DFT results

[r²SCAN + T-matrix and Boltzmann transport] alpha-Al2O3 (R-3c), Ge on Al's site, charge -1, no free-carrier scattering, 1e20 defects/cm³, averaged over directions (remark: this method missed its lab check on dopants that give free carriers; the defect's scattering is probably a little low): κL reduction at room temperature = 28 %, defect contribution to the thermal resistivity at room temperature = 9.8 m K/kW
[transition-state theory on r²SCAN+rVV10] clean (0001) facet of Ru, reaction IMe → C5H7N2* + H* (by C-H scission; IMe = 1,3-dimethylimidazol-2-ylidene), surface cell area 1.01 nm², p = 10 Pa (remark: this method missed its lab check on sticking probabilities): Arrhenius Ea of the reaction from the adsorbed state at 250 °C = 0.66 eV, log10(A / s⁻¹) for the reaction from the adsorbed state at 250 °C = 14.3, log k (base 10, k in s⁻¹) for the surface reaction from the adsorbed state at 250 °C = 8.0, log10 of the reverse rate constant in s⁻¹ at 250 °C = 4.0, log10 of the reactive sticking coefficient at 250 °C = 0.0
[transition-state theory on HSE06-D3(BJ)//r²SCAN+rVV10] a-TiO2 (4.1 OH/nm²), MoO2Cl2 adsorbed on a full inhibitor layer of trimethoxy(propyl)silane (bound by Si(nPr)(OMe)3 + H* → SiC5H13O2* + CH4O; 2.0 per nm²), surface cell area 1.46 nm², p = 10 Pa (remark: not checked against measurements; one patch of a glass that a learned potential made; with estimated vibrations): lg θeq for molecular adsorption at 400 °C, with no reactions considered = -1.9
[HSE] tetragonal (P42/nmc) Hf0.5Zr0.5O2 with Ca on 3.12% of the cation sites, compensating vacancies on 1.56% of the O sites and uncompensated vacancies on 3.12% of the O sites, stress-free, one quasi-random Zr16Hf15CaO61 cell (remark: not checked against measurements; the tetragonal cell is distorted, and is tetragonal only on average): ε∞ (mean) = 4.86
[RPBE//r²SCAN+rVV10] initially bare Mo(110), after adsorbing 3.6 N per nm², reaction NH3(g) → N(surface) + 3/2 H2(g), 0.84 nm² cell (remark: r2SCAN+rVV10 missed its lab check): average ΔE of reaction over the coverage range from zero to the present coverage = -0.68 eV
[r²SCAN+rVV10] a-Ta2O5 (4.7 OH/nm²), reaction BuPO3H2 → O2P(OH)Bu* + H* (by O-H scission; BuPO3H2 = butylphosphonic acid), slab cell with a surface area of 1.27 nm² (remark: one patch of a glass that a learned potential made; the slab has a lower form): lower bound on the saddle-point imaginary frequency = 101 cm⁻¹
[B2GP-PLYP-D3(BJ)//ωB97X-D3(BJ)] electron-induced heterolytic cleavage SbOBr3 → SbOBr2⁺ + Br⁻ with isomerization of the cation in the gas phase (remark: not checked against measurements): Eth (thermochemical, 0 K) = 7.76 eV
[RPBE//rev-vdW-DF2] the reaction CH3N(CH2)CHCH(CH3)O* → CH3CH(O)CHN(CH2)CH2* + H* on Si-terminated NiSi2(111) (remark: not checked against measurements): ΔEr (each adsorbed species calculated separately) = 0.04 eV
[r²SCAN+rVV10//rev-vdW-DF2] decomposition of surface-bound CH3N(C)CH2CCH2 to surface-bound CH3N(C)CH2CCH and hydrogen adatom on Ni(111) (remark: the same calculation in rev-vdW-DF2 missed its lab check): transition-state energy relative to the adsorbed reactant = 0.20 eV
[B3LYP-D4/C-PCM with no outer waters] [SbCl4(H2O)]⁻ in aqueous solution, distorted square pyramid, spin multiplicity 1: shortest Sb–Cl bond length = 2.447 Å, longest Sb–Cl bond distance = 2.661 Å, bond length R(Sb–OH₂) = 2.708 Å
[ωB97M(2)//PBE0-D3(BJ)] gas-phase reaction Ca(Me-amd)2 + H2O → Ca(OH)(Me-amd) + HMe-amd, Me-amd: N,N'-dimethylacetamidinato (remark: not checked against measurements; the saddle lies below the separated products; the reactants first form a complex; the barrier from the reactants' complex may be much higher): single-step enthalpy of the transition state relative to separated reactants at 298 K = -62.1 kJ mol⁻¹
[optB86b-vdW on r²SCAN geometries] TiSi2 (Fddd), dissolved Rh, rich limits set by the pure elements or spontaneous vacancies, ignoring other compounds (remark: not checked against measurements): equilibrium activation energy for diffusion by the interstitial mechanism, relative to its most stable site (Ti-rich limit) = 2.48 eV, equilibrium activation energy for diffusion by the interstitial mechanism, relative to its most stable site (Si-rich limit) = 3.58 eV
[r²SCAN+rVV10] bare W(110), reaction Mo(CO)6 → Mo(CO)5* + CO* at a full inhibitor layer of benzaldehyde (bound by benzaldehyde → C7H5O* + ½ H2; 2.0 per nm²), less one molecule per cell,, 1.48 nm² cell (remark: not checked against measurements; from a constrained structure, not a true saddle): energy of the transition state with respect to the separated reactants = -5.39 eV, activation energy from the adsorbed state = 0.01 eV, change in transition-state energy due to the inhibitor (inhibited − uninhibited, most favorable site on each) = 0.21 eV
[HSE] 4H-SiC, Li substituting for Si (Li_Si), substitutional 2a site bonded to 4 C, mean bond length at the site 1.88 Å, atoms exchanged with the pure elemental phases (remark: not checked against measurements): formation energy in the -3 charge state with the Fermi level at the valence band maximum = 10.70 eV
[LAK] V_O in TiN(001)/a-HfO2/TiN(001) with 5.2×10¹⁴ cm⁻² extra O, interface 1, 2.1 Å from the electrode's outermost plane, site bonded to 1 Hf and 1 Ti, 8.6×10¹³ /cm² (remark: one site in one model): defect-induced gain in Bader electrons of the electrode = 0.81
[PBE0-D3(BJ)/SMD//B3LYP-D4] Si(NH2)2(OH)-OSiH3 + OH⁻ reaction in water (Si–O cleavage, silicon oxynitride cluster model), microsolvated by 3 extra waters, 1 mol/L etchant, associative route (remark: this method missed its lab check; the change with temperature is unreliable): base-10 logarithm of the per-bond Eyring rate in s⁻¹ at 80 °C and an etchant concentration of 1 mol L⁻¹ = 3.4
[PBEsol on r²SCAN+rVV10 geometries] Pca2_1 Hf0.5Zr0.5O2(111) ferroelectric capacitor with Cu(111) electrodes under short-circuit boundary conditions, 6-cation-layer film, cation-ordered, fcc Cu electrodes strained to the film's lattice, monodomain, sharp interfaces, polarization referenced to the cubic fluorite phase (remark: the same calculation in HSE06 missed its lab check; the electrode is strained by up to 5.7%): EC − EF at the interface that the polarisation points away from = 1.44 eV, Φn (P pointing toward the interface) = 1.32 eV, p-type Schottky barrier with polarisation pointing away from the interface = 2.58 eV, hole Schottky barrier height with polarization pointing toward the interface = 2.71 eV
[optB88-vdW//r²SCAN+rVV10] clean (111) facet of Cu, reaction HfCl4 → HfCl3* + Cl* at a full inhibitor layer of butanethiol (bound by BuSH → C4H9S* + ½ H2; 6.1 per nm²), slab cell with a surface area of 1.48 nm² (remark: not checked against measurements; a higher saddle may lie on the way; an inhibitor lifts off the surface, over an unknown barrier; includes a rearrangement of the surface; the inhibitors move aside, over an unknown barrier): energy of the transition state with respect to the separated reactants = 1.74 eV, activation energy from the adsorbed state = 2.18 eV, change in transition-state energy due to the inhibitor (inhibited − uninhibited, most favorable site on each) = 2.45 eV
[optB88-vdW on rev-vdW-DF2 geometries] bare monoclinic WO3(001), ordered monolayer of the phosphonic acid C12H11O3P (R-PO(OH)2 → RPO3H* + H*, R = biphenyl-4-yl, H* on a surface anion), 3.69 molecules per nm², 2 per cell (remark: not checked against measurements; protons moved, so the layer isn't quite the equation's product): ΔE_rxn per molecule (vs uncoated surface + gas, negative if favourable) = -2.99 eV
[scalar-relativistic r²SCAN] an isolated pair of neutral S and Ir atoms, lowest electronic state found, the interaction energy over the bare nuclei's repulsion (remark: not checked against measurements): V(r)/[Z₁Z₂e²/(4πε₀r)] at a separation of 0.3 Å = 0.122, V(r)/[Z₁Z₂e²/(4πε₀r)] at a separation of 0.35 Å = 0.0955, V(r)/[Z₁Z₂e²/(4πε₀r)] at a separation of 0.4 Å = 0.0757, V(r)/[Z₁Z₂e²/(4πε₀r)] at a separation of 0.45 Å = 0.0601, V(r)/[Z₁Z₂e²/(4πε₀r)] at a separation of 0.5 Å = 0.0481, V(r)/[Z₁Z₂e²/(4πε₀r)] at a separation of 0.6 Å = 0.0319
[RPBE//r²SCAN+rVV10] clean GaAs(001)-β2(2×4), reaction PH3(g) → PH2* + H* (dissociative adsorption) at the two atoms of one dimer (bare As and bare As), the dimer is a top one, 2.55 nm² cell (remark: r2SCAN+rVV10 missed its lab check on barriers): activation barrier relative to the adsorbed state = 1.42 eV, ETS − E(separated reactants) = 1.27 eV, Eb,rev from an intermediate state = 1.02 eV
[LAK ΔSCF on r²SCAN geometries] amorphous mixed oxide of indium, gallium and zinc in the atomic proportions 2:1:1, nearest metal to an H on metal at interstitial H (charge -1) (remark: not checked against measurements; a learned potential made the glass; without the cell's charged background, about 0.2 eV higher per unit of positive charge; some sites include a lasting rearrangement of the glass; most sites probably have a lower form): shift in Zn 2p core-electron binding energy (ΔCEBE) from the Zn average of the film without defects, maximum of 10 zinc sites = 0.22 eV
[r²SCAN (VASP)] Au (Fm-3m), substitutional Pb on the Au site at the (111) intrinsic stacking fault, relative to the bulk site (remark: not checked against measurements): site energy at 1.2 Å from the fault center (hexagonal stacking) = -0.104 eV, site energy at 3.6 Å from the fault center (cubic stacking) = -0.041 eV, site energy at 6.0 Å from the fault center (cubic stacking) = -0.005 eV, site energy at 10.7 Å from the fault center (cubic stacking) = 0.000 eV
[LAK on r²SCAN geometries] a-InGaZnO4 (cooling rate 270 K/ps), Ga atom (with a share of the trapped electrons; neighbours O at 1.86, 1.86 and 1.88 Å; nearest metal Zn at 2.45 Å; 1.96 Å from the defect) at an O vacancy (charge 0; the missing O was bonded to 1 In, 1 Ga and 1 Zn; nearest metals Zn at 1.3 Å, Ga at 2.0 Å, In at 2.4 Å, Ga at 3.2 Å and Ga at 3.5 Å) (remark: such values missed their lab check; a learned potential made the glass; the sign means little, as η is near 1): ⁷¹Ga quadrupolar coupling constant C_Q = -8.7 MHz, EFG asymmetry parameter η = 0.84